CoPdNi2 in R3m by LDA (remark: doubtful: it includes the strain energy of another functional's geometry) -> E_form 0.1 eV atom⁻¹
TiNbPd2 in P4/mmm by AM05 -> E_form -0.4 eV atom⁻¹
La6As2PSb3 in C2/m by LDA (remark: doubtful: it includes the strain energy of another functional's geometry) -> E_form -1.4 eV atom⁻¹
RbSrBiBr6 in P312 by LDA -> E_form -1.7 eV atom⁻¹
In3Al3GaSbAs6 in Cm by SevenNet-l3i5 (machine-learned potential) -> E_form -0.3 eV atom⁻¹
V2O in P-3m1 by PBEsol -> E_form -1.3 eV atom⁻¹; vs experiment: V2O (phase not stated): formation enthalpy -456 kJ/mol
RbK3O2 in P-4m2 by LDA -> E_form -1.4 eV atom⁻¹
HfTa2N in P4/nmm by WC (remark: doubtful: it includes the strain energy of another functional's geometry) -> E_form -1.0 eV atom⁻¹
Ti4SeS in P-6m2 by PBEsol -> E_form -0.9 eV atom⁻¹
NaLi2Zr3Rh3Sn3 in Imm2 by r2SCAN -> E_form -0.7 eV atom⁻¹
ScNbIn in I4mm by PBEsol -> E_form 0.0 eV atom⁻¹
Y2ZnNi3 in R-3m by PBEsol -> E_form -0.4 eV atom⁻¹
WPt3 in P6_3/mmc by r2SCAN -> E_form -0.2 eV atom⁻¹
BaSe2S in P-421m by mBEEF -> E_form -1.2 eV atom⁻¹
Pt4SeS3 in I-42m by PBEsol -> E_form -0.4 eV atom⁻¹
Mg3SnS4 in P4/mmm by PBEsol -> E_form -1.2 eV atom⁻¹